Computed values

| Compound | System | Theory | Remark | Result |
|---|---|---|---|---|
| loss of one H atom from adsorbed HCOOH to the Mo(321) surface, leaving COOH* and H*, at a bromine precoverage of 6.3 atoms per nm² | surface cell area 1.11 nm² | harmonic transition-state theory on RPBE//rev-vdW-DF2 | the reactant is unbound in this method, so this means little | log10(k_f/s⁻¹) at 200 °C 11.1; log10(k_f/s⁻¹) at 300 °C 11.4; log10(k_f/s⁻¹) at 400 °C 11.6 |
| reaction Al(N(CH3)2)2(Me-amd)* → Al(N(CH3)2)2* + Me-amd* on Al-terminated Ni2Al3(10-11) | Me-amd: N,N'-dimethylacetamidinate | harmonic transition-state theory on r²SCAN+rVV10//rev-vdW-DF2 | the same calculation in rev-vdW-DF2 missed its lab check on barriers; the barrier may be far too high, as the path may not begin at the reactant's lowest pose; no saddle, as the path falls straight to the products | log10(k_f/s⁻¹) at 200 °C 8.0; log10(k_f/s⁻¹) at 300 °C 9.0; log10(k_f/s⁻¹) at 400 °C 9.7; log10 of the reverse rate constant in s⁻¹ at 300 °C, per site at unit coverages 4.1; log10 of the reactive uptake coefficient per gas-surface collision at T = 300 °C 0.0 |
| elementary step HCOOH* → HCO* + OH* over Ru(10-15) at an (EtCp) precoverage of 1.8 per nm² | surface cell area 1.69 nm² | harmonic transition-state theory on r²SCAN+rVV10//rev-vdW-DF2 | the same calculation in rev-vdW-DF2 missed its lab check on clean surfaces' barriers; an adsorbed state may be short-lived | log10(k_f/s⁻¹) at 200 °C 7.3; log10(k_f/s⁻¹) at 300 °C 8.4; log10(k_f/s⁻¹) at 400 °C 9.1 |
| surface reaction MoO2NBr(ads) → MoO2Br(ads) + N(ads) on the Mo/N termination of β-Mo2N(001) | - | harmonic transition-state theory on rev-vdW-DF2 | this method missed its lab check on barriers | log10(k_f/s⁻¹) at 200 °C 3.4; log10(k_f/s⁻¹) at 300 °C 5.1; log10(k_f/s⁻¹) at 400 °C 6.3; log10 of the reverse rate constant in s⁻¹ at 300 °C, per site at unit coverages 2.0 |
| the reaction Ti(N(CH3)2)2Cl2* → Ti(N(CH3)2)2Cl* + Cl* on Al-terminated Al3Ti(110) precovered with 5.0 C2H5 per nm² | 1.4 nm² cell | harmonic transition-state theory on RPBE//rev-vdW-DF2 | only an estimate, as no saddle converged; may be too fast, as any rise to the separated fragments isn't counted; the reactant is unbound in this method, so this means little | log10(k_f/s⁻¹) at 200 °C -12.0; log10(k_f/s⁻¹) at 300 °C -8.0; log10(k_f/s⁻¹) at 400 °C -5.2 |
| CH3CH2CHC* → CH3CHCHC* + H* on Al/Ru-terminated RuAl(110) | - | harmonic transition-state theory on optB88-vdW//rev-vdW-DF2 | the same calculation in rev-vdW-DF2 missed its lab check on barriers | log10(k_f/s⁻¹) at 200 °C 6.2; log10(k_f/s⁻¹) at 300 °C 7.2; log10(k_f/s⁻¹) at 400 °C 8.0; log10 of the reverse rate constant in s⁻¹ at 300 °C, per site at unit coverages 4.6 |
| reaction Co(iPr-amd)2* → Co(CH3CH(CH3)NC(CH3)NC(CH3)CH3)(iPr-amd)* + H* on Co/Si-terminated CoSi(100) precovered with 14.1 Si per nm² | 1.56 nm² cell, iPr-amd: N,N'-diisopropylacetamidinate | harmonic transition-state theory on RPBE//rev-vdW-DF2 | the surface itself rearranges; DFT didn't follow the whole path; may be too fast, as any rise to the separated fragments isn't counted; may be bound too weakly, as this method favours another spin; the reactant is unbound in this method, so this means little | log10(k_f/s⁻¹) at 200 °C -8.9; log10(k_f/s⁻¹) at 300 °C -5.4; log10(k_f/s⁻¹) at 400 °C -3.0 |
| reaction AlH3(N(CH3)3)* → AlH3* + N(CH3)3* on Al/Ir-terminated IrAl(110) precovered with 2.9 PF3 per nm² | surface cell area 1.02 nm² | harmonic transition-state theory on r²SCAN+rVV10//rev-vdW-DF2 | the same calculation in rev-vdW-DF2 missed its lab check on clean surfaces' barriers; a bond is so stretched that an adsorbate may be little more than its pieces; it may split as it lands; only an estimate, as no saddle converged; may be too fast, as any rise to the separated fragments isn't counted | log10(k_f/s⁻¹) at 200 °C 3.1; log10(k_f/s⁻¹) at 300 °C 4.8; log10(k_f/s⁻¹) at 400 °C 6.0 |
| reaction Ir(EtCp)(chd)* → Ir(cyclo[C(CHCH3)CHCHCHCH])(chd)* + H* on Ir(211) precovered with 7.7 NH per nm² | 1.82 nm² cell, chd: 1,3-cyclohexadiene | harmonic transition-state theory on r²SCAN+rVV10//rev-vdW-DF2 | the same calculation in rev-vdW-DF2 missed its lab check on clean surfaces' barriers; an adsorbate's ring lies on the surface, and has nearly left its metal; may be too fast, as any rise to the separated fragments isn't counted | log10(k_f/s⁻¹) at 200 °C 3.8; log10(k_f/s⁻¹) at 300 °C 5.4; log10(k_f/s⁻¹) at 400 °C 6.6 |
| dissociation step Rh(CH2CHCH2)(CO)2(ad) → Rh(CH2CHCH2)(CO)(ad) + CO(ad) on Rh(211) precovered with 7.5 × 10¹⁴ CO/cm² | surface cell area 1.07 nm² | harmonic transition-state theory on optB88-vdW//rev-vdW-DF2 | the same calculation in rev-vdW-DF2 missed its lab check on clean surfaces' barriers; the layer rearranges into a higher form than its reference, and a lower one may exist; may be too fast, as any rise to the separated fragments isn't counted | log10(k_f/s⁻¹) at 200 °C 6.6; log10(k_f/s⁻¹) at 300 °C 7.7; log10(k_f/s⁻¹) at 400 °C 8.5 |
| RhF6(ads) → RhF5(ads) + F(ads) on Si-terminated RhSi(011), MnP structure with axes b < a < c, at an H precoverage of 12.6 nm⁻² | surface cell area 1.58 nm² | harmonic transition-state theory on RPBE//rev-vdW-DF2 | it may split as it lands; may be too fast, as any rise to the separated fragments isn't counted | log10(k_f/s⁻¹) at 200 °C 11.7; log10(k_f/s⁻¹) at 300 °C 11.8; log10(k_f/s⁻¹) at 400 °C 12.0 |
| the reaction Si2H6* → SiH3SiH2* + H* on Ni/Si-terminated NiSi(111) precovered with 1.3 iPr-amd per nm² | 1.54 nm² cell, iPr-amd: N,N'-diisopropylacetamidinate | harmonic transition-state theory on rev-vdW-DF2 | this method missed its lab check on clean surfaces' barriers; an adsorbed state may be short-lived; the layer rearranges into a higher form than its reference, and a lower one may exist; the barrier may be far too high, as the top wasn't joined to the reactant; no saddle, as the path falls straight to the products | log10(k_f/s⁻¹) at 200 °C 9.9; log10(k_f/s⁻¹) at 300 °C 10.2; log10(k_f/s⁻¹) at 400 °C 10.5 |
| cleavage of CH3C(CH)N* into CH2C(CH)N* and H* on the Al/Cu-terminated (101) surface of θ-phase CuAl2 | - | harmonic transition-state theory on rev-vdW-DF2 | this method missed its lab check on barriers; the surface itself rearranges | log10(k_f/s⁻¹) at 200 °C 0.5; log10(k_f/s⁻¹) at 300 °C 2.6; log10(k_f/s⁻¹) at 400 °C 4.1; log10 of the reverse rate constant in s⁻¹ at 300 °C, per site at unit coverages 5.2 |
| CH2CH* → CH2* + CH* on Co/Si-terminated CoSi2(110) | - | harmonic transition-state theory on RPBE//rev-vdW-DF2 | - | log10(k_f/s⁻¹) at 200 °C 0.6; log10(k_f/s⁻¹) at 300 °C 2.8; log10(k_f/s⁻¹) at 400 °C 4.3; log10 of the reverse rate constant in s⁻¹ at 300 °C, per site at unit coverages 2.0 |
| NH3_ads + Cl_ads → NH2_ads + HCl_ads on the ScSi(010) surface (axes c < a < b) terminated by both Sc and Si | - | harmonic transition-state theory on r²SCAN+rVV10//rev-vdW-DF2 | the same calculation in rev-vdW-DF2 missed its lab check on barriers; freeing the products takes more than this barrier; the path's real top is probably higher; only an estimate, as no saddle converged; a reactant or product has no intact minimum | log10(k_f/s⁻¹) at 200 °C, per site at unit coverages -6.5; log10(k_f/s⁻¹) at 300 °C, per site at unit coverages -3.1; log10(k_f/s⁻¹) at 400 °C, per site at unit coverages -0.8 |
| Hf(HI)NI* → HfNI* + HI* on Hf/N-terminated HfN(100) | - | harmonic transition-state theory on optB88-vdW//rev-vdW-DF2 | the same calculation in rev-vdW-DF2 missed its lab check on barriers; a lower path, on which other bonds change too, may exist; freeing the products takes more than this barrier; the saddle is mainly another motion than the bond's breaking; a reactant or product has no intact minimum | log10(k_f/s⁻¹) at 200 °C 8.9; log10(k_f/s⁻¹) at 300 °C 9.6; log10(k_f/s⁻¹) at 400 °C 10.0 |